{"formula": "(100) BiCaO2Cl surface", "sg": "P21/m", "xc": "r²SCAN+rVV10", "semilocal electron affinity [eV]": 2.73, "semilocal ionisation energy [eV]": 6.64}
{"formula": "Bi2Se2S", "sg": "R-3m", "xc": "r²SCAN+D4", "exfoliation energy [meV/Å²]": 15.4, "exfoliation energy without the dispersion term [meV/Å²]": 4.29}
{"formula": "CuPd23Sb12Te12", "sg": "R3", "xc": "r²SCAN", "density [g/cm³]": 8.97, "energy above competing phases [meV/atom]": 11, "cohesive energy [eV/atom]": 3.63, "states at Fermi level [per eV per atom]": 0.44}
{"formula": "Ga2InIr3", "sg": "P4/mmm", "xc": "r²SCAN", "magnetic moment [μB per atom]": 0.00}
{"formula": "Mn2GdGe2", "sg": "I4/mmm", "xc": "r²SCAN, for its lowest face", "surface energy [J/m²]": 1.04, "work function [eV]": 3.98}
{"formula": "V2Zn4O9", "sg": "P21", "case": "Vac_V^0, V-rich", "xc": "r²SCAN+U", "formation energy [eV]": 10.78}
{"formula": "MnP-type MoAs", "sg": "Pnma", "case": "(101) surface", "xc": "RPBE", "remark": "on (101), nearest to Mo", "barrier to splitting gaseous CO in RPBE [eV]": 1.82, "barrier to splitting adsorbed CO in RPBE [eV]": 3.20, "transition-state energy for splitting CO in RPBE [eV]": 1.82, "energy of CO's fragments side by side in RPBE [eV]": -0.87}
{"formula": "Ba2PbO3", "sg": "P21/c", "xc": "r²SCAN", "shear modulus [GPa]": 24, "Young's modulus [GPa]": 62}
{"formula": "SnZn7Cd16Se16S8", "sg": "Pm", "xc": "HSEsol", "formation energy [eV per atom]": -0.75}
{"formula": "Hf3N", "sg": "R-3c", "xc": "r²SCAN", "bulk modulus [GPa]": 160}
{"formula": "Sc12Ni5Al", "sg": "Immm", "case": "(110) surface, no spin", "xc": "r²SCAN", "work function [eV]": 3.54}
{"formula": "ordered GaSb0.25P0.75", "sg": "I-42m", "xc": "HSE", "computed band gap [eV]": 1.63}
{"formula": "(001) Bi4Pb5 surface", "sg": "C2/m", "xc": "r²SCAN+rVV10", "surface energy [J/m²]": 0.47}
{"formula": "(10-11) V9Ta4 surface", "sg": "R-3m", "xc": "r²SCAN", "surface energy [J/m²]": 2.67}
{"formula": "Ba4LaO5", "sg": "I4", "xc": "r²SCAN", "volume [Å³ per atom]": 20.3}
{"formula": "ZrMnFe", "sg": "Cmcm", "xc": "r²SCAN", "magnetic moment [μB per atom]": 1.32}